Formula  Space group  Case  Functional  Remark  Result
Al₅BeCu₅Mg₉Te₂₀  I-4, tetragonal  -  r²SCAN+rVV10  -  shear modulus 19 GPa; Young's modulus 51 GPa
Nd6Mg3GeSe14  P3  -  r2SCAN meta-GGA  -  shear modulus 26 GPa; Young's modulus 67 GPa
O₁₂P₂SiTiW  P-1, triclinic  -  r²SCAN+U+rVV10  -  shear modulus 42 GPa; Young's modulus 101 GPa
Co₄Ge₂HfSc₂Si₂  Immm, orthorhombic  -  r2SCAN meta-GGA  -  largest atomic moment 0.99 μB; magnetisation 0.00 T; size of the spin polarisation at Fermi level 0.00 %; lead of parallel spins over the best other order -16 meV per magnetic atom
CdH₁₂Mg₃Na₄  P2₁/c, monoclinic  -  r2SCAN meta-GGA  -  volume 11.3 Å³ per atom
Bi₈Cu₇O₈RuSe₈  P-4m2, tetragonal  -  r2SCAN meta-GGA  -  volume 17.5 Å³ per atom
Al₂Ca₃Li₂Mg₂N₆  P2₁/c, monoclinic  (10-1) surface plane  r²SCAN+rVV10  may be polar  surface energy 1.55 J/m²
B₂O₄Pb  R3c, rhombohedral  -  HSE06 hybrid DFT  -  calculated band gap 5.02 eV